Crystal  Symmetry  System  Functional  Remark  Result
monoclinic ordered NbMo2.5W2.5  P2/m, No. 10  1 + 1 superlattice  vdW-DF3-opt2  -  density of states N(E) averaged over approximately EF ± 0.4 eV 0.505 states/eV per atom
Cu3Ni3Li2  R-3m  1 + 1 superlattice  SCAN+rVV10  -  enthalpy of formation 0.04 eV/atom
BeGa2Te4  I-4  -  BEEF-vdW  -  enthalpy of formation -0.34 eV/atom
Sc2Se3  -  sheet, two layers, parallel, Se over a deeper Se  HSE06+D3  -  E_vac − E_VBM 6.97 eV
monoclinic BiHg2SbAs2  Pc, No. 7  2 + 2 superlattice  OFR2  doubtful: it includes the strain energy of another functional's geometry  enthalpy of formation 0.07 eV/atom
tetragonal manganese iron cobalt germanide (Mn4FeCoGe2)  P-4m2, No. 115  2 + 2 superlattice  DFT (PBEsol)  doubtful  atomic volume 11.2 A^3/atom
GeSeS  P21/c  2 + 2 superlattice  r²SCAN+D3(BJ)  -  enthalpy of formation -0.37 eV/atom
orthorhombic intermetallic MnRh5  Cmmm, No. 65  -  MACE-MPA-0 (machine-learned potential)  -  enthalpy of formation -0.09 eV/atom
orthorhombic vanadium molybdenum germanide (VMoGe4)  Cmmm, No. 65  1 + 1 superlattice  DFT (PBEsol)  -  atomic volume 14.6 A^3/atom
rhombohedral Ac2H2ClFI2  R3m, No. 160  1 + 1 superlattice  PET-MAD-S 1.6+D3(BJ) (machine-learned potential)  -  elastic stiffness c11 92.75 GPa; elastic stiffness c12 30.95 GPa; elastic stiffness c13 15.84 GPa; elastic stiffness c33 55.15 GPa; elastic stiffness c44 7.68 GPa
BaGaSb  P3m1  -  r2SCAN meta-GGA  -  enthalpy of formation -0.83 eV/atom
WNbSe2S2  P-6m2  2 + 2 superlattice  DFT (PBEsol)  -  density of states N(E) averaged over approximately EF ± 0.4 eV 0.471 states/eV per atom
monoclinic Cu6PtNiIrCo  Pm, No. 6  1 + 1 superlattice  HSE06 hybrid DFT  -  net magnetization 0.36 μ_B/atom
MoW3  Immm  -  HSE06 hybrid DFT  -  atomic volume 15.7 A^3/atom
monoclinic MnCrAsP  Pm, No. 6  1 + 1 superlattice  r2SCAN meta-GGA  doubtful: it includes the strain energy of another functional's geometry  enthalpy of formation -0.33 eV/atom
YScAu2Cd2  P4mm  4 + 4 superlattice  DFT (PBEsol)  -  enthalpy of formation -0.54 eV/atom